Calculated properties

GaBiO4 (P3_121, No. 152) (biaxial ε∥ = -1.5%, (0001) plane) was studied in PBE, where its relative change in the (0001) interplanar spacing equals 0.760 %.

Within HSE06, WS2 (P6_3/mmc, No. 194) (biaxial ε∥ = +3.6%, (0001) plane) is found to have a calculated Eg of 1.05 eV. When unstrained WS2 (2H, P63/mmc) is measured, the band gap is 1.3 eV (bulk).

La4BiSb3 (Pm-3m, No. 221) (uniaxially strained by -2.25% along [001], zero transverse strain) was studied in SevenNet-0 (machine-learned potential), where its strain energy equals 6.692 meV atom⁻¹ and its uniaxial tensile stress (negative in compression) equals -2.782 GPa.

Within SevenNet-0 (machine-learned potential), CoPdNi (P3m1) (-2% biaxial strain in the (11-20) plane) is found to have a volume of 12.4 Å³ per atom.